{"compound": "AlLaSe3", "space_group": "#12", "system": "arsenic on the selenium site (next to 2 Al), 1 in 18", "method": "DFT (r2SCAN)", "total magnetic moment per cell [Bohr magnetons]": 1, "highest spin moment of any atom [Bohr magnetons]": 0.311}